r2SCAN+rVV10 gives the reaction O-H* + Hf(OtBu)4 → O-Hf(OtBu)3* + tBuOH (Hf(OtBu)4 = tetrakis(tert-butoxo)hafnium) at a full inhibitor layer of (dimethylamino)trimethylsilane (bound by SiMe3(NMe2) + H* → SiC3H9* + C2H7N; 2.5 per nm²) on amorphous HfO2 with 6.7 OH per nm² (1.19 nm² cell) (remark: a surface atom is drawn up, over an unknown barrier; one patch of a glass that a learned potential made) a partial charge of the reacting H atom at the transition state from Bader analysis of 0.61 e and a partial charge of the reacting Hf atom at the transition state from Bader analysis of 2.68 e.
r2SCAN+rVV10 gives the reaction O-H* + AlCl3 → O-AlCl2* + HCl (first ligand exchange) on hydroxylated α-Al2O3(0001) surface (15.3 bridging OH nm⁻²) (A = 1.37 nm² per surface cell) a QTAIM (Bader) charge of the reacting H atom at the transition state of 0.44 e, a QTAIM (Bader) charge of the reacting Al atom at the transition state of 2.54 e and a QTAIM (Bader) charge of the reacting Cl atom at the transition state of -0.52 e.
r2SCAN+rVV10 gives the etch step *NH2 + *NH → *N + NH3(g) (NH3 forming from NH2 and a neighbouring NH; once the site has reacted with 3 HF) on TiN(100) at zero adsorbate coverage (surface area of 1.16 nm² per cell) a TS Bader partial charge on the reacting H atom of 0.46 e.
r2SCAN+rVV10 gives the reaction O-H* + MoOF4 → O-MoF4(OH)* on hydroxylated monoclinic ZrO2(-111) with 4.5 bridging OH nm⁻² (A = 1.33 nm² per cell) (remark: other bonds change too) a partial charge of the reacting H atom at the transition state from Bader analysis of 0.62 e and a partial charge of the reacting Mo atom at the transition state from Bader analysis of 2.95 e.